crystal & symmetry & case & functional & remark & result \\
\hline
Dy$_2$O$_3$ & Ia$\bar{3}$ & point defect Al$_{Dy}$, Wyckoff 8a site with 6 O neighbours, mean distance 2.28 Å, under the most favourable growth conditions, Δμ_Al = -6.92 eV and Δμ_Dy = -7.83 eV relative to the elemental phases & r²SCAN with HSE06 band edges & the defect may not keep this charge in a larger cell; the guest's 4f shell is frozen; not checked against measurements & formation energy with Fermi level at valence band top (charge -1) 7.43 eV \\
aqueous F⁻ association ([VOF$_2$(H$_2$O)$_3$] + F⁻ = [VOF$_3$(H$_2$O)]⁻ + 2 H$_2$O) & - & - & r²SCAN-D4/SMD//B3LYP-D4 with no outer waters & the same calculation in ωB97M-V/SMD missed its lab check; the method's mean absolute error on like measurements is 8.8 log units & log10 of the binding constant at 25 °C 18.7 \\
tetragonal HfO$_2$:Sc,P (P42/nmc, 9.38% Sc and 9.38% P relative to all cations) & - & cell and ions relaxed to zero stress, single Hf$_{26}$Sc$_3$P$_3$O$_{64}$ SQS cell & LDA & the same calculation in r2SCAN+rVV10 missed its lab check; the tetragonal cell is distorted, and is tetragonal only on average; the cell is held, and may deform if free & mean static permittivity (at fixed strain) 33.6; lowest principal static permittivity (at fixed strain) 21.9; middle principal static permittivity (at fixed strain) 30.0; highest principal static permittivity (at fixed strain) 48.8 \\
SiO$_2$ in the α-cristobalite phase with 4.9 F atoms per nm² on its (101) facet & - & recoil ejection of O from the surface, 1.63 nm² slab at 0 K, O launched along the outward normal from 1.42 Å below the top atom, 2 bonds to substrate Si & r2SCAN & - & mean length of its O-Si bonds to the surface (before the kick) 1.61 Å; Bader charge of the kicked O (before the kick) -1.61 e; mean Bader charge of the Si bonded to it (before the kick) 3.24 e \\
HfZrO$_4$ & Cmmm & point defect N$_{O}$, occupying the 4g lattice site, which has 1 hafnium and 2 zirconium nearest neighbours at 2.10 Å on average & HSE06 & - & distance from the N atom to its nearest neighbour, O (charge +5) 1.24 Å; displacement of the N atom from the lattice site (charge +5) 1.97 Å; distance from the N atom to its nearest neighbour, Hf (charge 0) 2.14 Å; displacement of the N atom from the lattice site (charge 0) 0.01 Å \\
InGaZnO$_4$ (amorphous, low density, 4.75 g/cm³) & - & O atom (bonded to 1 Ga and 2 Zn; 2.95 Å from the defect) at interstitial H (charge +1; as a hydroxyl; nearest metals Ga at 2.4 Å, Ga at 2.6 Å, Zn at 2.7 Å, Zn at 2.9 Å and In at 3.2 Å) & r2SCAN & such values missed their lab check; a learned potential made the glass & quadrupole coupling C_Q of ¹⁷O 5.33 MHz; field-gradient asymmetry η 0.56 \\
intermediate in the addition reaction MoO$_2$Cl$_2$ + NH$_3$ → Mo(NH$_2$O)(OH)Cl$_2$ in the gas phase & - & singlet, whose only reacting bonds are the old H-N and the new N-O & r²SCAN-D4//ωB97X-D3(BJ) & not checked against measurements & enthalpy at 298 K relative to the separated reactants 301.4 kJ/mol \\
ion-pair production in the gas phase (e + MoI$_4$ → MoI$_3$⁺ + I⁻ + e) & - & - & CCSD(T)//ωB97X-D3(BJ) & not checked against measurements & thermochemical threshold energy at 0 K 7.45 eV \\
In-Ga-Zn oxide (amorphous, 1:1:4 metal atomic ratio) & - & O atom (bonded to 1 Ga and 3 Zn; 3.60 Å from the defect) at interstitial H (charge -1; as a hydroxyl; nearest metals Zn at 2.4 Å, Zn at 2.5 Å, Ga at 2.5 Å, Ga at 2.8 Å and In at 3.2 Å) & r2SCAN & such values missed their lab check; a learned potential made the glass; it may ionize in a larger cell; metals trap two of the electrons, and in HSE06 such forms are almost never as stable as charge +1; includes a lasting rearrangement of the glass & quadrupole coupling C_Q of ¹⁷O -2.21 MHz; field-gradient asymmetry η 0.35 \\
Cl on O's site in amorphous In-Ga-Zn oxide (In:Ga:Zn = 4:2:3) & - & at an O site originally bonded to Ga at 1.89 Å, Ga at 1.92 Å, In at 2.29 Å, In at 2.30 Å, Fermi level at the conduction band minimum, against ½Cl2 and ½O2 & HSE06 (relaxed in HSE06) & a learned potential made the glass; not checked against measurements; one site in one model; includes a lasting rearrangement of the glass & formation energy (charge -1) 4.54 eV \\
aqueous conversion of [CoCl3(H2O)3]⁻ (octahedral, quartet) to [CoCl3(H2O)]⁻ (tetrahedral, quartet) & - & balanced with H2O(l) & ωB97M-V/SMD//B3LYP-D4 with 12 explicit outer waters and a learned potential's vibrations & not checked against measurements; unsure by about 10 kJ/mol & standard Gibbs energy change at 25 °C 3.0 kJ/mol \\
4H-SiC & P6$_3$mc & point defect Mo$_{Si}$, Si(k) site, total magnetization 0 μ_B (q = +2) and 1 μ_B (q = +1) & HSE06 & such barriers missed their lab check, and real ones can be far lower & classical capture barrier from the configuration-coordinate curves (hole capture at charge +1) 0.04 eV; Marcus capture barrier (hole capture at charge +1) 0.03 eV \\
tetragonal Hf$_{0.5}$Zr$_{0.5}$O$_2$:Gd,Nb (P42/nmc, 12.5% Gd and 12.5% Nb relative to all cations) & - & cell and ions relaxed to zero stress, single Hf$_{12}$Zr$_{12}$Gd$_4$Nb$_4$O$_{64}$ SQS cell & r2SCAN & the same calculation in r2SCAN+rVV10 missed its lab check & mean static permittivity (at fixed strain) 39.2; lowest principal static permittivity (at fixed strain) 22.3; middle principal static permittivity (at fixed strain) 45.0; highest principal static permittivity (at fixed strain) 50.4 \\
In-Ga-Zn oxide (amorphous, 3:1:1 metal atomic ratio) & - & O atom (of those within 4 Å) whose 1s level changes most at an O vacancy holding one H (charge -1; with two electrons trapped on metals) & HSE06 on r²SCAN geometries & such values missed their lab check; a learned potential made the glass; most sites may ionize in a larger cell; some sites include a lasting rearrangement of the glass; most sites are probably less stable than at charge +1 & size of the quadrupole coupling C_Q of ¹⁷O (mean over 9 sites) 3.80 MHz; size of the quadrupole coupling C_Q of ¹⁷O (lowest of 9 sites) 2.04 MHz; size of the quadrupole coupling C_Q of ¹⁷O (highest of 9 sites) 5.37 MHz; scatter (1σ) of the size of the quadrupole coupling C_Q of ¹⁷O (over 9 sites) 1.21 MHz \\
wurtzite Ga$_{0.75}$Sc$_{0.25}$N:O with 12.5% anion-site substitution and 4.17% of cation sites vacant for charge compensation & - & cell and ions relaxed to zero stress, single Ga$_{34}$Sc$_{12}$N$_{42}$O$_6$ SQS cell & r²SCAN+rVV10 & - & mean Bader charge of Ga 1.68 e; mean Bader charge of Sc 1.91 e; mean Bader charge of N -1.71 e; mean Bader charge of O -1.36 e \\
amorphous ternary oxide containing indium and zinc in a mole ratio of 1 to 3 & - & O atom (bonded to 1 In and 3 Zn; 3.24 Å from the defect) at interstitial H (charge +1; as a hydroxyl; nearest metals Zn at 2.4 Å, Zn at 2.5 Å, Zn at 2.5 Å, Zn at 2.5 Å and In at 2.6 Å) & HSE06 on r²SCAN geometries & such values missed their lab check; a learned potential made the glass & quadrupole coupling C_Q of ¹⁷O -3.20 MHz \\